DFT results

Compound  Case  Functional  Remark  r_min from Br to the host [Å]  Nearest-neighbour count of Br
excess bromine atom in a-TiSi  mean across models, saddle point controlling the easiest unbounded migration path  r2SCAN  a learned potential made the glass  2.42  6.3